Relaxed structures from a DFT study of a free-standing (112) film of 8 cation layers cut from tetragonal (P42/nmc) Hf0.5Zr0.5O2; indexed on a 3.6 × 3.6 × 5.2 Å cell, Hf and Zr in alternate planes, with 3 NH3 taken up on each face per 37 Å² cell

They can include metastable forms, forms that only their symmetry keeps from distorting, and reference structures, such as a clean host or a free molecule. Many lattices were held, and may come from another functional. Learned potentials proposed many of the starting structures, and made any amorphous part.

A film (18 H, 8 Hf, 6 N, 32 O and 8 Zr atoms), relaxed in r2SCAN+rVV10:
72
Lattice="5.0625 0 0 0 7.2434 0 0 0 33.6" pbc="T T F"
H 0.121 2.126 6.983
N 4.62 2.504 7.739
H 1.77 0.414 7.777
H 3.818 1.88 7.838
H 3.287 7.072 7.839
H 2.898 3.885 7.962
H 1.239 3.959 8.075
N 2.481 0.061 8.411
H 2.148 5.329 8.369
N 2.112 4.298 8.474
H 0.072 2.365 8.618
H 4.507 5.355 9.461
O 4.274 4.843 10.238
O 1.154 2.159 10.286
Zr 2.414 0.509 10.541
O 3.612 2.227 10.535
Hf 2.385 3.834 10.703
O 1.669 5.815 10.976
O 4.216 0.066 11.493
Hf 4.953 2.066 12.041
Zr 5.011 5.596 12.214
O 1.158 3.702 12.412
O 3.692 3.943 12.435
O 1.593 0.867 12.481
O 4.189 1.539 13.877
O 1.188 5.858 13.905
O 3.724 6.039 14.035
Zr 2.446 4.167 14.163
Hf 2.431 0.428 14.279
O 1.726 2.365 14.787
O 4.273 3.887 15.23
Hf 4.966 5.819 15.747
Zr 4.956 2.08 15.845
O 1.169 0.232 15.981
O 3.708 0.38 16.116
O 1.72 4.743 16.104
O 1.156 2.403 17.533
O 4.235 5.293 17.568
O 3.693 2.547 17.674
Zr 2.416 0.7 17.787
Hf 2.428 4.21 17.929
O 1.706 6.141 18.407
O 4.199 0.41 18.935
Hf 4.959 2.358 19.367
Zr 4.974 5.862 19.521
O 1.156 4.008 19.601
O 1.648 1.211 19.712
O 3.7 4.177 19.787
O 4.224 1.907 21.221
O 1.209 6.134 21.206
O 3.749 6.305 21.408
Hf 2.435 0.704 21.528
Zr 2.434 4.484 21.496
O 1.717 2.624 21.851
O 3.887 4.179 22.887
Zr 0.082 2.56 22.994
O 1.087 0.575 23.084
Hf 5.019 6.097 23.113
O 1.238 4.575 23.325
O 3.629 0.836 23.447
H 2.919 0.85 24.099
H 2.152 4.15 24.978
N 4.791 6.18 25.227
N 0.179 2.217 25.305
H 0.17 1.195 25.39
H 4.404 2.61 25.749
H 3.505 4.598 25.682
H 1.018 2.573 25.76
N 2.719 3.947 25.814
H 4.119 6.688 25.789
H 0.373 5.71 25.853
H 2.21 4.308 26.617

A film (18 H, 8 Hf, 6 N, 32 O and 8 Zr atoms), relaxed in r2SCAN+rVV10:
72
Lattice="5.0625 0 0 0 7.2434 0 0 0 34.5" pbc="T T F"
H 4.836 5.384 6.989
H 0.718 6.667 7.285
N 0.273 5.869 7.728
H 4.619 6.263 8.355
H 3.315 0.685 8.746
H 3.059 4.016 8.769
H 1.506 4.594 8.839
H 2.34 6.618 8.794
H 1.799 2.98 9.063
N 2.165 3.913 9.239
N 2.986 7.174 9.345
H 4.24 5.622 10.401
O 4.298 4.884 11.027
O 1.256 2.126 11.145
O 3.721 2.216 11.345
Zr 2.514 0.505 11.4
Hf 2.485 3.825 11.546
O 1.731 5.8 11.735
O 4.293 0.058 12.395
Hf 5.049 2.042 12.877
Zr 0.038 5.575 13.035
O 1.255 3.692 13.239
O 1.676 0.833 13.336
O 3.79 3.918 13.265
O 4.276 1.535 14.726
O 1.282 5.829 14.731
O 3.816 6.012 14.876
Zr 2.541 4.141 15.003
Hf 2.532 0.408 15.123
O 1.809 2.345 15.621
O 4.355 3.865 16.083
Hf 0 5.801 16.577
Zr 5.055 2.06 16.694
O 1.266 0.209 16.816
O 1.806 4.714 16.936
O 3.804 0.365 16.959
O 1.264 2.369 18.38
O 4.326 5.281 18.396
O 3.802 2.527 18.541
Zr 2.512 0.677 18.637
Hf 2.532 4.184 18.753
O 1.795 6.112 19.228
O 4.296 0.39 19.762
Hf 0.001 2.326 20.243
Zr 0.007 5.86 20.333
O 1.259 3.986 20.413
O 1.72 1.131 20.574
O 3.805 4.189 20.628
O 4.206 1.898 22.044
O 1.274 6.089 22.051
Zr 2.491 4.422 22.296
O 3.787 6.319 22.29
Hf 2.46 0.702 22.455
O 1.66 2.592 22.61
O 3.965 4.149 23.664
Zr 0.092 2.508 23.859
Hf 0.043 5.942 23.877
O 1.013 0.514 24.01
O 1.357 4.51 24.168
O 3.485 1.243 24.357
H 3.549 0.514 25.013
N 4.206 6.154 25.8
H 3.398 5.576 26.01
H 1.614 0.488 26.099
N 4.986 2.898 26.186
H 0.203 3.864 26.35
H 3.994 2.829 26.389
H 4.43 6.705 26.618
H 0.438 2.246 26.79
N 1.595 0.623 27.114
H 2.549 0.846 27.381
H 1.409 6.951 27.511
